r2SCAN gives Mg replacing Al at the (112)[1-10] STGB in θ-CuAl<sub>2</sub> (Al substitutional site, 2.8 Å off the boundary plane, 1 solute/0.83 nm²) (remark: not checked against measurements) an E<sub>seg</sub> relative to a substitutional site in bulk CuAl<sub>2</sub> (negative if bound) of -0.21 eV.